Calculated properties

formula, case, theory, remark, result
solid Re(C6H5O)(CO)3 (C6H5O has SMILES [O-]C=C1C=CC=C1), "molecular crystal, space group P21/c, 4 formula units per primitive cell", rev-vdW-DF2, "this method missed its lab check on differences between like compounds; melting and decomposition are ignored; this method overstates metal-organics' vapor pressures, on average over tenfold; this functional's sublimation energies depend on the pseudopotentials", log10(p_vap/Pa) at 25 °C -1.2; log10(p_vap/Pa) at 50 °C 0.1; log10(p_vap/Pa) at 100 °C 2.3; log10(p_vap/Pa) at 150 °C 4.0; sublimation temperature at 1 Torr vapor pressure 368 K
solid Re(C5H4I)(CO)3 (C5H4I has SMILES Ic1cc[cH-]c1), "molecular crystal structure, sp. gr. P212121, primitive cell containing 4 f.u.", rev-vdW-DF2, "this method missed its lab check on differences between like compounds; melting and decomposition are ignored; this method overstates metal-organics' vapor pressures, on average over tenfold; a very soft mode may overstate the entropy and pressure; this functional's sublimation energies depend on the pseudopotentials", log10(p_vap/Pa) at 25 °C -0.6; log10(p_vap/Pa) at 75 °C 1.8; log10(p_vap/Pa) at 125 °C 3.5; sublimation temperature at 1 Torr vapor pressure 357 K
solid C6H14S2Te (SMILES CC(C)S[Te]SC(C)C), "molecular crystal, space group P-1, 2 formula units per primitive cell", rev-vdW-DF2, this method missed its lab check on differences between like compounds; melting and decomposition are ignored; this functional's sublimation energies depend on the pseudopotentials, log10(p_vap/Pa) at 25 °C -2.3; log10(p_vap/Pa) at 75 °C 0.4; log10(p_vap/Pa) at 125 °C 2.3; log10(p_vap/Pa) at 175 °C 3.9; sublimation temperature at 1 Torr vapor pressure 392 K
solid Cu2(C9H19N2O)2 (C9H19N2O has SMILES CCOC(=NC(C)C)[N-]C(C)C), "molecular crystal, space group P21/c, Z = 2 in the primitive cell", PBE0-D4//rev-vdW-DF2, "the same calculation in rev-vdW-DF2 missed its lab check on differences between like compounds; melting and decomposition are ignored; this method overstates metal-organics' vapor pressures, on average over tenfold; a very soft mode may overstate the entropy and pressure", log10(p_vap/Pa) at 25 °C -2.3; log10(p_vap/Pa) at 100 °C 2.3
solid Cr(acac)3, "molecular crystal, space group P21/c, 4 formula units per primitive cell", r²SCAN-D4//rev-vdW-DF2, "the same calculation in rev-vdW-DF2 missed its lab check on differences between like compounds; melting and decomposition are ignored; this method overstates metal-organics' vapor pressures, on average over tenfold", log10(p_vap/Pa) at 100 °C 1.3; log10(p_vap/Pa) at 150 °C 3.4; log10(p_vap/Pa) at 200 °C 5.1
solid Ni(C12H28NP2Se)2 (C12H28NP2Se has SMILES CC(C)P(N=P([Se-])(C(C)C)C(C)C)C(C)C), "molecular crystal, space group P21/c, 2 formula units per primitive cell", r²SCAN+rVV10//rev-vdW-DF2, the same calculation in rev-vdW-DF2 missed its lab check on differences between like compounds; melting and decomposition are ignored, log10(p_vap/Pa) at 275 °C 0.9
BNH3F3(s), "molecular lattice, primitive orthorhombic, sp. gr. Pbca, Z = 8", r²SCAN+rVV10//rev-vdW-DF2, the same calculation in rev-vdW-DF2 missed its lab check on differences between like compounds; melting and decomposition are ignored; the molecule's bonding changes as it leaves the crystal, log10(p_vap/Pa) at 25 °C -7.7; log10(p_vap/Pa) at 175 °C -0.3; log10(p_vap/Pa) at 225 °C 1.1; log10(p_vap/Pa) at 275 °C 2.3; sublimation temperature at 1 Torr vapor pressure 540 K
solid Re(C10H8N)(CO)3 (C10H8N has SMILES C1=C[N-]C(=C2C=CC=C2)C=C1), "molecular crystal, space group P21/c, 4 formula units per primitive cell", r²SCAN+rVV10//rev-vdW-DF2, the same calculation in rev-vdW-DF2 missed its lab check on differences between like compounds; melting and decomposition are ignored; a very soft mode may overstate the entropy and pressure, log10(p_vap/Pa) at 25 °C -4.2; log10(p_vap/Pa) at 50 °C -2.5; log10(p_vap/Pa) at 100 °C 0.2; log10(p_vap/Pa) at 150 °C 2.2; sublimation temperature at 1 Torr vapor pressure 420 K
solid Tl(diglyme)(hfac), "molecular solid, space group: Pnma, formula units per primitive cell: 4", r²SCAN-D4//rev-vdW-DF2, "the same calculation in rev-vdW-DF2 missed its lab check on differences between like compounds; melting and decomposition are ignored; this method overstates metal-organics' vapor pressures, on average over tenfold; a very soft mode may overstate the entropy and pressure", log10(p_vap/Pa) at 25 °C -2.9; log10(p_vap/Pa) at 75 °C 0.1; log10(p_vap/Pa) at 125 °C 2.2; log10(p_vap/Pa) at 175 °C 3.9; sublimation temperature at 1 Torr vapor pressure 396 K
solid Ta2(OiPr)8(OMe)2, "molecular crystal in the P-1 structure, primitive cell of 1 formula unit", r²SCAN-D4//rev-vdW-DF2, "the same calculation in rev-vdW-DF2 missed its lab check on differences between like compounds; melting and decomposition are ignored; this method overstates metal-organics' vapor pressures, on average over tenfold; a very soft mode may overstate the entropy and pressure", log10(p_vap/Pa) at 100 °C 1.8
solid Hf2(C8H14NO2)2(OiPr)6 (C8H14NO2 has SMILES COCCN=C(C)C=C(C)[O-]), "hypothetical molecular crystal built by substitution in the Zr analogue's structure, P-1, 1 f.u. in the primitive cell", PBE0-D4//rev-vdW-DF2, "the same calculation in rev-vdW-DF2 missed its lab check on differences between like compounds; melting and decomposition are ignored; this method overstates metal-organics' vapor pressures, on average over tenfold", log10(p_vap/Pa) at 25 °C -3.5; log10(p_vap/Pa) at 125 °C 2.9; log10(p_vap/Pa) at 175 °C 5.0; log10(p_vap/Pa) at 225 °C 6.6; sublimation temperature at 1 Torr vapor pressure 383 K
solid Hf(C11H19O2)4 (C11H19O2 has SMILES CC(C)C(=O)C=C([O-])CC(C)(C)C), "molecular crystal, space group C2/c, Z = 2 in the primitive cell", r²SCAN+rVV10//rev-vdW-DF2, the same calculation in rev-vdW-DF2 missed its lab check on differences between like compounds; melting and decomposition are ignored; a very soft mode may overstate the entropy and pressure, log10(p_vap/Pa) at 200 °C -0.7; log10(p_vap/Pa) at 250 °C 1.4
solid Cr(C4H7)(C5H5)(CO)2 (C4H7 has SMILES C=C([CH2-])C), "molecular crystal, space group P21/c, 4 formula units per primitive cell", rev-vdW-DF2, "this method missed its lab check on differences between like compounds; melting and decomposition are ignored; this method overstates metal-organics' vapor pressures, on average over tenfold; this functional's sublimation energies depend on the pseudopotentials", log10(p_vap/Pa) at 25 °C -0.8; log10(p_vap/Pa) at 50 °C 0.5; log10(p_vap/Pa) at 100 °C 2.6; log10(p_vap/Pa) at 150 °C 4.1; sublimation temperature at 1 Torr vapor pressure 361 K
solid Ga2(C2H6NO)2(Et)4 (C2H6NO has SMILES NCC[O-]), "molecular crystal, space group P21/c, 2 formula units per primitive cell, hypothetical packing copied from the Al analogue", PBE0-D4//rev-vdW-DF2, "the same calculation in rev-vdW-DF2 missed its lab check on differences between like compounds; melting and decomposition are ignored; this method overstates metal-organics' vapor pressures, on average over tenfold; the molecule's bonding changes as it leaves the crystal", log10(p_vap/Pa) at 25 °C -1.4; log10(p_vap/Pa) at 50 °C 0.1; log10(p_vap/Pa) at 100 °C 2.5; log10(p_vap/Pa) at 150 °C 4.4; sublimation temperature at 1 Torr vapor pressure 364 K